Calculated properties

NbAu6Ag (C2/m) by WC → electronic density of states near the Fermi level (within about 0.2 eV) 0.455 states/eV per atom
Mn4C (Pm-3m), on the lattice of Mn4N by PBEsol+DMFT → largest persistent d-electron local moment in the paramagnet 3.895 μ_B, largest instantaneous d-shell magnetic moment 3.989 μ_B
Ti6CuGa2 (P-62m) by MS1 (remark: doubtful: it includes the strain energy of another functional's geometry) → E_f -0.31 eV per atom
Al7P2As3Bi2 (R3m), under biaxial strain of -0.8% in the (0001) plane by r²SCAN → volume per atom 24.2 Å3/atom
CoMoIrRh (Pmmm) by PET-OMat-S (machine-learned potential) (remark: without LO-TO splitting) → top zone-centre optical mode 198 cm-1
KBrCl6 (C2/m) by optB86b-vdW (remark: doubtful) → m_h* (harmonic average over directions) 1.459 m0
Cr3Al (Pm-3n) by WC → volume per atom 11.8 Å3/atom
Al2B6N5P3 (P3m1) by AM05 (remark: doubtful: it includes the strain energy of another functional's geometry) → E_f -0.64 eV per atom
Fr2SnH6 (P-3m1) by TASK → m_h* (harmonic average over directions) 1.711 m0
C6H14As4O4Te2 (P-1) by r2SCAN+D3(BJ) → m_e* 1.12 m0
La4AuAg2Ga (R-3m) by PBEsol → E_f -0.45 eV per atom
MgRuCuZn (Pmmm) by WC → volume per atom 13.6 Å3/atom